Calculated properties

Within DFT-r2SCAN, Ta<sub>2</sub>Nb<sub>3</sub>TiC<sub>6</sub> (P3m1, No. 156) is found to have a calculated E<sub>gap</sub> of 0.00 eV.

β1-Cu<sub>3</sub>Al (Fm-3m, No. 225) (-1% uniaxial deformation along [001]) was studied in mBEEF, where its calculated E<sub>gap</sub> equals 0.00 eV.

Pd<sub>3</sub>Ag<sub>2</sub>AuO<sub>6</sub> (P2/m, No. 10) was studied in DFT-HSE06, where its calculated E<sub>gap</sub> equals 0.00 eV.

Y3ZnGa3Ge2 (P-62m) was studied in AM05, where its calculated E<sub>gap</sub> equals 0.00 eV.

Within GW (G₀W₀@r²SCAN), Cd3Zn4Te7 (R3m) is found to have a calculated E<sub>gap</sub> of 1.87 eV.

Within DFT-HSE06, Al<sub>5</sub>AsSb<sub>4</sub> (R3m, No. 160) (P = 6 GPa) is found to have a calculated E<sub>gap</sub> of 1.33 eV.

AgInGeS4 (I-4, no. 82) was studied in evGW0@r²SCAN, where its calculated E<sub>gap</sub> equals 2.94 eV.

Within DFT-PBEsol, KHg2-type SrAl<sub>2</sub> is found to have a calculated E<sub>gap</sub> of 0.00 eV.

Zr<sub>2</sub>VN<sub>3</sub> (Immm, No. 71) was studied in DFT-PBEsol, where its calculated E<sub>gap</sub> equals 0.00 eV.

Measurements on unstrained BN (cubic (zincblende), F-43m) find a band gap of 6.0 eV (indirect). BN (F-43m) (+1% biaxial strain in the (111) plane) was studied in DFT-HSE06, where its calculated E<sub>gap</sub> equals 5.84 eV.

Within HISS+SOC, K<sub>2</sub>YBiS<sub>4</sub> (P2/m, No. 10) (uniaxial ε_[100] = +2.25%, ε<sub>⊥</sub> = 0) is found to have a calculated E<sub>gap</sub> of 2.51 eV.

Within DFT-HSE06, Au2CdHfSe2Te2 (Fmm2) (on the lattice of Ag2CdHfSe2Te2) is found to have a calculated E<sub>gap</sub> of 1.02 eV.

Within HSEsol, YAuSe<sub>2</sub> (R-3m, No. 166) is found to have a calculated E<sub>gap</sub> of 2.34 eV.

Within r²SCAN+rVV10, WRuCu<sub>2</sub> (I4/mmm, No. 139) is found to have a calculated E<sub>gap</sub> of 0.00 eV.

stannite-type CuMn<sub>2</sub>InSe<sub>4</sub> (I-42m, No. 121) was studied in DFT-HSE06, where its calculated E<sub>gap</sub> equals 1.90 eV.

As measured, unstrained WO3 (phase not stated) has a band gap of 2.8 eV (orthorhombic). Within HISS, tetragonal WO<sub>3</sub> (P4/ncc, No. 130) ((001) plane strained biaxially by +2%, remaining dimensions unchanged) is found to have a calculated E<sub>gap</sub> of 2.34 eV.